Computed values

DFT (r2SCAN) gives SnK₂As₂ (Ibam) (+1.6% uniaxial strain parallel to [010]) (remark: doubtful) a hole mass (harmonic mean over directions) of 1.450 m_e.
DFT (PBEsol) predicts that SiO₂ (P2₁/c) (-1.5% (100) biaxial strain) (remark: doubtful) has a hole mass (harmonic mean over directions) of 2.803 m_e.
DFT (r2SCAN) predicts that Zn₂Mg₂Se₃Te (C2) has a hole mass (harmonic mean over directions) of 0.402 m_e.
DFT (PBEsol) predicts that ScGa₅N₆ (Pmm2) has a hole mass (harmonic mean over directions) of 0.486 m_e, a shear modulus (Hill average) of 82.23 GPa, a Young's modulus (Hill average) of 213.7 GPa, a Poisson's ratio (Hill average) of 0.299 and a longitudinal speed of sound in a polycrystal of 7.169 km/s.
DFT (PBEsol) predicts that Mg₂HgTe₃ (Imm2) has a hole mass (harmonic mean over directions) of 0.291 m_e, a shear modulus (Hill average) of 12.24 GPa, a Young's modulus (Hill average) of 33.15 GPa, a Poisson's ratio (Hill average) of 0.354 and a longitudinal speed of sound in a polycrystal of 3.236 km/s.
DFT (LDA) gives CBrN (I4mm) (remark: doubtful) a hole mass (harmonic mean over directions) of 1.369 m_e.
DFT (PBEsol) gives C₁₂H₃₀I₄N₂ (C2/m) (6 GPa) (remark: doubtful) a hole mass (harmonic mean over directions) of 2.183 m_e.
hybrid DFT (HSE06) gives CsAsS₃ (Immm) (remark: doubtful) a hole mass (harmonic mean over directions) of 1.463 m_e.
DFT (LDA) gives C₄H₈N₂O₂Se (P1̄) (+1.5% uniaxial strain parallel to [010]) (remark: doubtful) a hole mass (harmonic mean over directions) of 3.801 m_e.
AM05+U predicts that CdLiBN₂ (I4̄m2) has a hole mass (harmonic mean over directions) of 0.897 m_e, a shear modulus (Hill average) of 19.74 GPa, a Young's modulus (Hill average) of 54.67 GPa, an elastic constant C11 of 105.9 GPa and an elastic constant C12 of 50.92 GPa.
DFT (PBEsol) gives PbMgF4 (Cmcm) (remark: doubtful) a hole mass (harmonic mean over directions) of 1.732 m_e.
optPBE-vdW gives cinnabar (HgS) (P3₂21) (2 GPa) a hole mass (harmonic mean over directions) of 1.189 m_e.
DFT (r2SCAN) gives AlGa6As7 (R3m) a hole mass (harmonic mean over directions) of 0.138 m_e.
r2SCAN+rVV10 predicts that Ge4SSe3 (Pm) (+2% uniaxial strain along [010], other dimensions held) has a hole mass (harmonic mean over directions) of 1.394 m_e, an energy relative to the unstrained cell of 2.401 meV/atom and a uniaxial stress, positive in tension of 1.786 GPa.
DFT (r2SCAN) gives Au3PSSe3 (Cm) (remark: doubtful) a hole mass (harmonic mean over directions) of 0.562 m_e.
rVV10 predicts that Ba2CdZnO2S2 (P3m1) (remark: doubtful) has a hole mass (harmonic mean over directions) of 0.571 m_e.
mBJ predicts that Zn₄SSe₂Te (Pmm2) (2 GPa) (remark: doubtful) has a hole mass (harmonic mean over directions) of 0.511 m_e.
TM predicts that ZnCd₆MgS₈ (P4̄2m) (4 GPa) has a hole mass (harmonic mean over directions) of 0.409 m_e.
DFT (PBEsol) gives AlPO₄ (P6₄22) (-1% (0001) biaxial strain) (remark: doubtful) a hole mass (harmonic mean over directions) of 2.983 m_e.
DFT (LDA) gives AgCaTeI (R3̄m) a hole mass (harmonic mean over directions) of 0.487 m_e.
SCAN+rVV10 gives Mo₂ZrO₈ (P3̄m1) (1.5 GPa) a hole mass (harmonic mean over directions) of 2.303 m_e.
DFT (r2SCAN) predicts that SnZnCu₂S₂Se₂ (P1) has a hole mass (harmonic mean over directions) of 0.238 m_e.
TASK gives ZnPb₂O₂Cl₂ (C2/m) a hole mass (harmonic mean over directions) of 1.103 m_e.
rev-vdW-DF2 gives tellurite (TeO₂) (+0.8% uniaxial strain parallel to [001]) (remark: doubtful) a hole mass (harmonic mean over directions) of 0.901 m_e.
DFT (r2SCAN) predicts that RbTl₂AsF₆ (Fm3̄m) has a hole mass (harmonic mean over directions) of 1.567 m_e and a median energy of the optical transitions of 8.024 eV.
DFT (PBEsol) predicts that TlNaKPO₄ (I4̄) (remark: doubtful) has a hole mass (harmonic mean over directions) of 1.298 m_e.
TPSS predicts that C₆H₅PO₃ (P2₁/m) (1 GPa) has a hole mass (harmonic mean over directions) of 3.067 m_e.
WC predicts that SrHOF (P63mc) (+3% shear strain between [1-100] and [11-20]) (remark: doubtful) has a hole mass (harmonic mean over directions) of 4.619 m_e.
rev-vdW-DF2 gives O1-NiO₂ (+3.38% shear deformation between [112̄0] and [11̄00]) (remark: doubtful) a hole mass (harmonic mean over directions) of 3.068 m_e.
DFT (PBEsol) gives HgCd₃S₃Se (Amm2) a hole mass (harmonic mean over directions) of 0.161 m_e, a shear modulus (Hill average) of 16.61 GPa, a Young's modulus (Hill average) of 45.57 GPa, a Poisson's ratio (Hill average) of 0.372 and a longitudinal speed of sound in a polycrystal of 3.756 km/s.
rev-vdW-DF2 predicts that C₄H₃OsO₄P (Cc) (remark: doubtful) has a hole mass (harmonic mean over directions) of 7.445 m_e.
DFT (r2SCAN) gives GaSc₄N₅ (I4̄m2) a hole mass (harmonic mean over directions) of 1.440 m_e, a shear modulus (Hill average) of 51.06 GPa, a Young's modulus (Hill average) of 137.9 GPa, an elastic constant C11 of 252.5 GPa and an elastic constant C12 of 75.64 GPa.